Calculated properties

A neutral B-on-Ga antisite (BGa) in GaBP₂ (space group No. 156) (36-site supercell) was studied in PBE, where its calculated widest gap near the Fermi level equals 0.539 eV and its calculated gap between filled and empty levels equals 0.539 eV.

Ti on the Al site (TiAl) in rhombohedral perovskite AlBiO₃ (1/8 substitution) was studied in PBE (remark: doubtful: the moment doesn't fit the electron count, so bands are partly filled on this k-mesh), where its calculated widest gap near the Fermi level equals 2.522 eV and its calculated gap between filled and empty levels equals 0.000 eV.

Within PBE0@PBE, Te on the Br site (TeBr) in BiBr₃ (bismuth tribromide) (space group No. 162) (16.7% Te doping) (remark: doubtful) is found to have a calculated widest gap near the Fermi level of 1.774 eV.

A neutral Cd-on-Se antisite (CdSe) in Cd₃SeTe₂ (space group No. 156) (24-site supercell) was studied in PBE0@PBE, where its calculated widest gap near the Fermi level equals 0.819 eV.